When C<sub>6</sub>H<sub>8</sub>I<sub>4</sub>Hg<sub>2</sub>N<sub>2</sub> (P-1) (at 4 GPa) is calculated with r2SCAN+D3(BJ), the lattice parameter a is 4.126 Å, the b is 7.684 Å, the lattice constant c is 10.52 Å, the density is 5.291 g/cm^3, the average nearest-neighbor distance is 1.563 Å and the min. C–1NN distance is 1.083 Å.
We ran HSE06+D3 on CdBi<sub>2</sub>S<sub>4</sub> (R-3m) (-1.5% uniaxial strain along [1-100]) and found that its lattice parameter a is 3.937 Å, its lattice constant c is 37.75 Å, its density is 6.412 g/cm^3, its average nearest-neighbor distance is 2.688 Å, its min. S–1NN distance is 2.680 Å and its longest center-to-vertex distance in the S coordination polyhedron is 2.967 Å.
We ran DFT-PBEsol on CrCo<sub>2</sub> (Cm) and found that its lattice parameter a is 8.971 Å, its b is 2.447 Å, its lattice constant c is 5.797 Å, its density is 9.148 g/cm^3, its average nearest-neighbor distance is 2.417 Å and its cell angle beta (conventional cell) is 104.3 degrees.
When ZrSn2S4Se2 (C2/m) (-1.5% biaxial strain in the (001) plane) is calculated with HSE06+D3, the lattice parameter a is 18.95 Å, the b is 3.640 Å, the lattice constant c is 6.248 Å, the density is 4.740 g/cm^3, the average nearest-neighbor distance is 2.577 Å and the min. S–1NN distance is 2.547 Å.